At the GGA-PBEsol level, the (110) facet of Rh4Co [I4/m] (t_film = 8.3 Å) shows a net spin moment of 0.47 μ_B/atom.